Formula	Symmetry	Case	Functional	Result
InAlO3	#155	-3.6% biaxial strain in the (10-10) plane, other dimensions held	DFT-PBE	nearest-neighbor distance averaged over all atoms 1.935 Å; shortest Al–neighbor distance in the first coordination shell 1.875 Å; maximum distance from Al to its first-shell neighbors 1.970 Å
SbBN2	#187	on the lattice of AlBN2	rev-vdW-DF2	nearest-neighbor distance averaged over all atoms 1.788 Å; average Sb-site bond length (3 nearest neighbors) 1.917 Å
GaBSF4	#216	on the lattice of InBSF4	DFT-PBEsol	nearest-neighbor distance averaged over all atoms 1.839 Å; average Ga-site bond length (16 nearest neighbors) 2.964 Å
CaCoNiP2	I-4m2	+3.6% uniaxial strain along [001], other dimensions held	DFT-PBEsol	nearest-neighbor distance averaged over all atoms 2.399 Å; shortest Ca–neighbor distance in the first coordination shell 2.985 Å; maximum distance from Ca to its first-shell neighbors 3.091 Å
SrFCl	#129	on the lattice of SrFBr	DFT-PBE	nearest-neighbor distance averaged over all atoms 2.771 Å; average Cl-site bond length (13 nearest neighbors) 3.476 Å
Ti4TaGa4Al	C2/m	+2% uniaxial strain along [001], other dimensions held	DFT-PBE	nearest-neighbor distance averaged over all atoms 2.815 Å; shortest Ti–neighbor distance in the first coordination shell 2.809 Å; maximum distance from Ti to its first-shell neighbors 2.911 Å
MgAgSb	#216	+2.4% biaxial strain in the (001) plane, other dimensions held	DFT-PBEsol	nearest-neighbor distance averaged over all atoms 2.847 Å; shortest Sb–neighbor distance in the first coordination shell 2.847 Å; maximum distance from Sb to its first-shell neighbors 2.847 Å
GaAlO3	#8	-3% biaxial strain in the (001) plane, other dimensions held	DFT-PBE	nearest-neighbor distance averaged over all atoms 1.818 Å; shortest O–neighbor distance in the first coordination shell 1.770 Å; maximum distance from O to its first-shell neighbors 2.042 Å
Hf2ZrSe6	-	sheet, +3% biaxial strain in its plane	DFT-PBEsol	nearest-neighbor distance averaged over all atoms 2.679 Å; geometric thickness (center to center of the outermost atoms) 3.045 Å; shortest Se–neighbor distance in the first coordination shell 2.676 Å; maximum distance from Se to its first-shell neighbors 2.700 Å
ZrVCSi	#160	on the lattice of ZrTaCSi	DFT-r2SCAN	nearest-neighbor distance averaged over all atoms 2.314 Å; average V-site bond length (3 nearest neighbors) 2.121 Å
HfSnS4	#164	+2.4% biaxial strain in the (0001) plane, other dimensions held	PBE+D3(BJ)	nearest-neighbor distance averaged over all atoms 2.584 Å; shortest Sn–neighbor distance in the first coordination shell 2.599 Å; maximum distance from Sn to its first-shell neighbors 2.599 Å
Pb3Sn3STe5	#47	+1.5% uniaxial strain along [001], other dimensions held	DFT-r2SCAN	nearest-neighbor distance averaged over all atoms 3.159 Å; shortest Te–neighbor distance in the first coordination shell 3.192 Å; maximum distance from Te to its first-shell neighbors 3.300 Å